DFT results

formula & symmetry & functional & result \\
\hline
LiTi$_{2}$Cl$_{6}$ & No. 12 & r2SCAN+U+rVV10 & electron mass within layers 10 m_e; electron density of states mass 9.1 m_e; effective density of conduction states at 300 K 6.9e+20 per cm³; distance to the next conduction band of its spin 0.65 eV; distance to the conduction bottom of the other spin 1.40 eV; hole mass 6.6 m_e \\
Tl$_{4}$PaS$_{4}$ & No. 12 & r2SCAN+rVV10 & electron mass within layers 1.1 m_e; electron density of states mass 3.3 m_e; effective density of conduction states at 300 K 1.5e+20 per cm³; distance to the next conduction band of its spin 0.06 eV; hole mass 24 m_e; hole mass within layers 20 m_e \\